Within MS0, a neutral Y vacancy defect (next to 2 As, 3 Bi and 1 Sb) in triclinic As2 Bi3 Sb1 Y6 (P-1, no. 2) (36-atom cell, from the pure elements) (remark: doubtful: it includes the strain energy of another functional's geometry) is found to have a defect formation energy of 4.6 eV. MnFe2Ni3 (C2/m) was studied in r²SCAN, where its volume equals 12 Å³/atom. The (10-10) surface of hexagonal Ca3 Cu1 In3 Si2 (P-62m, no. 189) (6.2 Å film) was studied in GGA-PBEsol, where its work function equals 3.5 eV. Within PET-OMAD-S (machine-learned potential), Sc3Ru2Ir (P4/mmm) is found to have an elastic constant C44 of 50.96 GPa, a Poisson's ratio (Hill average) of 0.320, a longitudinal speed of sound in a polycrystal of 4.993 km/s, a transverse speed of sound in a polycrystal of 2.571 km/s and an elastic Debye temperature of 340.7 K. Within HSE12s, V substituting for Ti (site 2 of 2) in Ti2AlN (R3m) (1 in 14) is found to have a density of states within about 0.4 eV of the Fermi level of 0.330 states/eV per atom. Substitutional Si on the B site in hexagonal thallium(I) orthoborate (Tl3BO3) (P6_3/m, no. 176) (1 in 4) was studied in HSE, where its theoretical widest gap near the Fermi level equals 1.456 eV and its theoretical gap between filled and empty levels equals 0.000 eV. Within DFT-LDA, substitutional Zn on the Al site in G-phase MnAl12 (1 in 24) (remark: doubtful: it includes the strain energy of another functional's geometry) is found to have a substitution energy of 0.1 eV. Within SevenNet-l3i5 (machine-learned potential), monoclinic Ba3 In8 Pt4 Sr1 (Cm, no. 8) is found to have a shear modulus (Hill average) of 12.44 GPa, a Young's modulus (Hill average) of 33.41 GPa, a highest zone-centre vibration of the computed cell of 128.3 cm⁻¹, an energy of mixing from BaPtIn2 and SrPtIn2 in the Cmcm structure of 5.724 meV/atom, a Poisson's ratio (Hill average) of 0.343 and a longitudinal speed of sound in a polycrystal of 2.500 km/s.